Task: estimate the RPBE on r²SCAN geometries result for Ir diffusing by the vacancy mechanism in Ti₃SiC₂ (titanium silicon carbide) in P6₃/mmc (on Si's site, paired with a vacancy of Si) (remark: the same calculation in r2SCAN missed its lab check).
Answer: Ea for diffusion at constant cv 0.64 eV

Task: estimate the optB86b-vdW on r²SCAN geometries result for Ag migration by the vacancy mechanism in ScAl in Pm-3m (on Al's site, paired with a vacancy of Al) (remark: the same calculation in r2SCAN missed its lab check; the whole cell distorts, so it may depend on the cell's size; an upper bound).
Answer: Ea for diffusion at constant cv 2.46 eV

Task: estimate the RPBE on r²SCAN geometries result for Au diffusing by the vacancy mechanism in RhAl (rhodium aluminide) in Pm-3m (on Rh's site, paired with a vacancy of Rh) (remark: the same calculation in r2SCAN missed its lab check; an upper bound).
Answer: Ea for diffusion at constant cv 2.86 eV

Q: What does optB86b-vdW on r²SCAN geometries give for V migration by the vacancy mechanism in TiB2 in P6/mmm (on Ti's site, paired with a vacancy of Ti) (remark: the same calculation in r2SCAN missed its lab check; may not be converged with the cell's size)?
A: The Ea for diffusion at constant cv is 5.85 eV.

Task: estimate the PBEsol on r²SCAN geometries result for Zn diffusing by the vacancy mechanism in PtAl₂ (platinum dialuminide) in Fm-3m (on Al's site, paired with a vacancy of Al) (remark: the same calculation in r2SCAN missed its lab check).
Answer: Ea for diffusion at constant cv 0.91 eV

Q: What does PBEsol on r²SCAN geometries give for Ta diffusing by the vacancy mechanism in RuSi (ruthenium monosilicide) in Pm-3m (on Ru's site, paired with a vacancy of Ru) (remark: the same calculation in r2SCAN missed its lab check; an upper bound)?
A: The Ea for diffusion at constant cv is 3.40 eV.

Task: estimate the PBEsol on r²SCAN geometries result for Bi diffusing by the vacancy mechanism in NiAl (nickel monoaluminide) in Pm-3m (on Al's site, paired with a vacancy of Al) (remark: the same calculation in r2SCAN missed its lab check; an upper bound).
Answer: Ea for diffusion at constant cv 1.52 eV

Q: What does optB86b-vdW on r²SCAN geometries give for La diffusing by the vacancy mechanism in NbN (niobium nitride) in P-6m2 (on Nb's site, paired with a vacancy of Nb) (remark: the same calculation in r2SCAN missed its lab check)?
A: The Ea for diffusion at constant cv is 1.94 eV.

Q: What does r2SCAN meta-GGA give for Ag diffusing by the vacancy mechanism in IrSi (iridium monosilicide) in Pnma (on Si's site, paired with a vacancy of Si, axes b < a < c) (remark: this method missed its lab check)?
A: The Ea for diffusion at constant cv is 0.56 eV.

Q: What does optB86b-vdW on r²SCAN geometries give for Va_N-mediated Pd_N diffusion in TiAlN₂ in I4₁/amd (an ordered alloy) (remark: the same calculation in r2SCAN missed its lab check)?
A: The Ea for diffusion at constant cv is 2.57 eV.

Task: estimate the PBEsol on r²SCAN geometries result for Hf migration by the vacancy mechanism in Ta2N in P-31m (on Ta's site, paired with a vacancy of Ta) (remark: the same calculation in r2SCAN missed its lab check).
Answer: Ea for diffusion at constant cv 3.67 eV

Q: What does RPBE on r²SCAN geometries give for La diffusing by the vacancy mechanism in CuAl₂ (copper dialuminide) in I4/mcm (on Al's site, paired with a vacancy of Al) (remark: the same calculation in r2SCAN missed its lab check; an upper bound)?
A: The Ea for diffusion at constant cv is 0.46 eV.

Task: estimate the r2SCAN meta-GGA result for La migration by the vacancy mechanism in TaSi2 in P6222 (on Si's site, paired with a vacancy of Si) (remark: this method missed its lab check).
Answer: Ea for diffusion at constant cv -0.09 eV

Q: What does RPBE on r²SCAN geometries give for Pd diffusing by the vacancy mechanism in ZrB₂ (zirconium diboride) in P6/mmm (on Zr's site, paired with a vacancy of Zr) (remark: the same calculation in r2SCAN missed its lab check; may not be converged with the cell's size)?
A: The Ea for diffusion at constant cv is 4.10 eV.

Q: What does r2SCAN meta-GGA give for W diffusing by the vacancy mechanism in TiSi₂ (titanium disilicide) in Cmcm (on Ti's site, paired with a vacancy of Ti, axes a < c < b) (remark: this method missed its lab check; an upper bound)?
A: The Ea for diffusion at constant cv is 5.19 eV.

Task: estimate the r2SCAN meta-GGA result for Mn diffusing by the vacancy mechanism in Ni₂Si (dinickel silicide) in Pnma (on Ni's site, paired with a vacancy of Ni, axes b < a < c) (remark: this method missed its lab check).
Answer: Ea for diffusion at constant cv 1.34 eV

Task: estimate the r2SCAN meta-GGA result for Ta diffusing by the vacancy mechanism in RuAl (ruthenium aluminide) in Pm-3m (starting from Ta on Ru's site and a vacancy of Ru, whose lowest pair has Ta moved to Al's site) (remark: this method missed its lab check; an upper bound).
Answer: Ea for diffusion at constant cv 1.93 eV

Task: estimate the RPBE on r²SCAN geometries result for Na diffusing by the vacancy mechanism in TaN (tantalum nitride) in P-62m (on Ta's site, paired with a vacancy of Ta) (remark: the same calculation in r2SCAN missed its lab check; may not be converged with the cell's size).
Answer: Ea for diffusion at constant cv 4.23 eV

Task: estimate the PBEsol on r²SCAN geometries result for Cr diffusing by the vacancy mechanism in TaB₂ (tantalum diboride) in P6/mmm (on Ta's site, paired with a vacancy of Ta) (remark: the same calculation in r2SCAN missed its lab check).
Answer: Ea for diffusion at constant cv 5.43 eV

Q: What does RPBE on r²SCAN geometries give for Os diffusing by the vacancy mechanism in MoP (molybdenum phosphide) in P-6m2 (on Mo's site, paired with a vacancy of Mo) (remark: the same calculation in r2SCAN missed its lab check; a structure wasn't relaxed in its final electronic state)?
A: The Ea for diffusion at constant cv is 3.58 eV.

Task: estimate the RPBE on r²SCAN geometries result for Rh diffusing by the vacancy mechanism in Ti₂AlC in P6₃/mmc (on Al's site, paired with a vacancy of Al) (remark: the same calculation in r2SCAN missed its lab check).
Answer: Ea for diffusion at constant cv 0.60 eV

Task: estimate the PBEsol on r²SCAN geometries result for Bi diffusing by the vacancy mechanism in ZrN (zirconium nitride) in Fm-3m (on N's site, paired with a vacancy of N) (remark: the same calculation in r2SCAN missed its lab check).
Answer: Ea for diffusion at constant cv 2.91 eV

Q: What does PBEsol on r²SCAN geometries give for Nb diffusing by the vacancy mechanism in Ti₅Si₃ (pentatitanium trisilicide) in P6₃/mcm (on Ti's site, paired with a vacancy of Ti) (remark: the same calculation in r2SCAN missed its lab check)?
A: The Ea for diffusion at constant cv is 3.05 eV.

Q: What does r2SCAN meta-GGA give for Na diffusing by the vacancy mechanism in NbAl₃ (niobium trialuminide) in I4/mmm (on Al's site, paired with a vacancy of Al) (remark: this method missed its lab check; an upper bound)?
A: The Ea for diffusion at constant cv is 1.52 eV.